Formula, Space group, System, Method, Remark, Result
monoclinic HfSi2N4, #6, uniaxial strain ∥ [010]: -1%, PET-OMat-S (machine-learned potential), -, ΔE vs. the undeformed cell 1.164 meV per atom; axial stress under uniaxial loading (tensile positive) -3.241 GPa
chalcopyrite MgSiN2, #122, uniaxial strain ∥ [110]: -1.5%, DFT-PBE, -, ΔE vs. the undeformed cell 1.560 meV per atom; axial stress under uniaxial loading (tensile positive) -3.052 GPa
rhombohedral In3GaO6, #146, (11-20)-plane biaxial strain: -2.4%, DFT-PBEsol, -, ΔE vs. the undeformed cell 11.64 meV per atom; direction-averaged in-plane stress σ_ip (positive for tension) -6.721 GPa
Sr2TiSnO6, I4/m, +1.6% uniaxial strain along [001], DFT-PBEsol, -, ΔE vs. the undeformed cell 2.280 meV per atom; axial stress under uniaxial loading (tensile positive) 3.730 GPa
AgO4I, I-42m, +0.5% biaxial strain in the (001) plane, PBE+D3(BJ), -, ΔE vs. the undeformed cell 0.094 meV per atom; direction-averaged in-plane stress σ_ip (positive for tension) 0.316 GPa
trigonal CdGeN2, #156, (10-10)-plane biaxial strain: +2%, MACE-MPA-0 (machine-learned potential), -, ΔE vs. the undeformed cell 7.660 meV per atom; direction-averaged in-plane stress σ_ip (positive for tension) 4.369 GPa
cubic VFe2Al, #225, uniaxial strain ∥ [001]: -4.5%, PET-OMat-S (machine-learned potential), -, ΔE vs. the undeformed cell 27.82 meV per atom; axial stress under uniaxial loading (tensile positive) -17.72 GPa
rhombohedral In3GaAs4, #160, "+3.6% strain along the [0001] axis, no transverse cell relaxation", rev-vdW-DF2, -, ΔE vs. the undeformed cell 10.70 meV per atom; axial stress under uniaxial loading (tensile positive) 3.298 GPa
rhombohedral Mg2AsI, #160, (0001)-plane biaxial strain: -1.5%, PET-OMAD-S (machine-learned potential), -, ΔE vs. the undeformed cell 3.825 meV per atom; direction-averaged in-plane stress σ_ip (positive for tension) -1.273 GPa
CsCl-type RuSi, #221, [001]–[110] shear strain: +3.6%, DFT-PBEsol, -, ΔE vs. the undeformed cell 3.256 meV per atom; shearing stress 2.726 GPa
hcp Co, -, (0001)-plane biaxial strain: -2%, MACE-MPA-0 (machine-learned potential), -, ΔE vs. the undeformed cell 12.73 meV per atom; direction-averaged in-plane stress σ_ip (positive for tension) -10.01 GPa
alpha-Li3N, -, (10-10)-plane biaxial strain: -3%, PET-MAD-S 1.6 (machine-learned potential), -, ΔE vs. the undeformed cell 8.190 meV per atom; direction-averaged in-plane stress σ_ip (positive for tension) -4.258 GPa
trigonal SrAl2Si2, #164, "+2% strain along the [0001] axis, no transverse cell relaxation", CHGNet 0.3.0 (machine-learned potential), -, ΔE vs. the undeformed cell 1.564 meV per atom; axial stress under uniaxial loading (tensile positive) 1.031 GPa
Hf3ZrSe8, -, "sheet, biaxially strained in plane by +0.75%", DFT-r2SCAN, -, "ΔE vs. the undeformed cell 1.150 meV per atom; average in-plane stress σ_2D (+ tensile, − compressive) 0.653 N/m"
monoclinic Cs2Ge2Br3I3, #8, (001)-plane biaxial strain: -2.4%, PET-OMat-S (machine-learned potential), -, ΔE vs. the undeformed cell 3.535 meV per atom; direction-averaged in-plane stress σ_ip (positive for tension) -0.569 GPa
monoclinic W2Mo2STe7, #6, uniaxial strain ∥ [100]: -2%, rev-vdW-DF2, -, ΔE vs. the undeformed cell 4.191 meV per atom; axial stress under uniaxial loading (tensile positive) -2.711 GPa
orthorhombic ZnSiN2, Pna21, -1% biaxial strain in the (010) plane, PET-MAD-S 1.6 (machine-learned potential), -, ΔE vs. the undeformed cell 2.493 meV per atom; direction-averaged in-plane stress σ_ip (positive for tension) -3.976 GPa
tetrataenite (FeNi), -, (001)-plane biaxial strain: -2%, EAM (force field), -, ΔE vs. the undeformed cell 5.292 meV per atom; direction-averaged in-plane stress σ_ip (positive for tension) -4.423 GPa
monoclinic TaNb3As2P2, #8, (010)-plane biaxial strain: +0.75%, DFT-PBEsol, -, ΔE vs. the undeformed cell 1.387 meV per atom; direction-averaged in-plane stress σ_ip (positive for tension) 2.042 GPa
Cu2ZnSnSe4, I-42m, +0.8% biaxial strain in the (001) plane, DFT-PBEsol, -, ΔE vs. the undeformed cell 0.543 meV per atom; direction-averaged in-plane stress σ_ip (positive for tension) 0.531 GPa
chalcopyrite AgInS2, I-42d, +3% biaxial strain in the (110) plane, PET-OMat-S (machine-learned potential), -, ΔE vs. the undeformed cell 11.37 meV per atom; direction-averaged in-plane stress σ_ip (positive for tension) 2.398 GPa
tetragonal Pb2ZrTiO6, #87, "under biaxial strain of +2% in the (110) plane, other dimensions fixed", DFT-PBEsol, -, ΔE vs. the undeformed cell 12.32 meV per atom; direction-averaged in-plane stress σ_ip (positive for tension) 7.593 GPa
α-quartz GeO2, -, uniaxial strain ∥ [1-100]: -0.75%, SevenNet-0 (machine-learned potential), -, ΔE vs. the undeformed cell 0.123 meV per atom; axial stress under uniaxial loading (tensile positive) -0.370 GPa
C, -, "sheet, +3% uniaxial strain along the shortest lattice vector", DFT (LDA), -, ΔE vs. the undeformed cell 24.20 meV per atom; uniaxial stress as force per unit width (positive for tension) 9.791 N/m
β-Sn, #141, (110)-plane biaxial strain: -0.5%, PET-OMat-S (machine-learned potential), -, ΔE vs. the undeformed cell 0.266 meV per atom; direction-averaged in-plane stress σ_ip (positive for tension) -0.334 GPa
monoclinic Ta3NbO10, #6, "under biaxial strain of +1.6% in the (001) plane, other dimensions fixed", PET-MAD-S 1.6 (machine-learned potential), -, ΔE vs. the undeformed cell 7.804 meV per atom; direction-averaged in-plane stress σ_ip (positive for tension) 5.406 GPa
monoclinic ZrTi5N6, #12, "+1.5% strain along the [100] axis, no transverse cell relaxation", GFN1-xTB (tight binding), -, ΔE vs. the undeformed cell 2.907 meV per atom; axial stress under uniaxial loading (tensile positive) 5.435 GPa
trigonal AgCuCl2, #156, (0001)-plane biaxial strain: +1.2%, PET-OMat-S (machine-learned potential), -, ΔE vs. the undeformed cell 0.755 meV per atom; direction-averaged in-plane stress σ_ip (positive for tension) 0.371 GPa
trigonal IrPtO4, #164, "under biaxial strain of +1.6% in the (0001) plane, other dimensions fixed", PBE+D3(BJ), doubtful, ΔE vs. the undeformed cell 8.287 meV per atom
tetragonal HfNb4N5, #139, uniaxial strain ∥ [001]: +1.5%, MACE-MPA-0 (machine-learned potential), -, ΔE vs. the undeformed cell 2.631 meV per atom; axial stress under uniaxial loading (tensile positive) 4.960 GPa
MoWS4, -, "sheet, biaxially strained in plane by +3%", Stillinger-Weber (force field), -, "ΔE vs. the undeformed cell 21.12 meV per atom; average in-plane stress σ_2D (+ tensile, − compressive) 3.719 N/m"
m-HfO2, -, (001)-plane biaxial strain: +2%, PET-OMat-S (machine-learned potential), -, ΔE vs. the undeformed cell 11.14 meV per atom; direction-averaged in-plane stress σ_ip (positive for tension) 7.563 GPa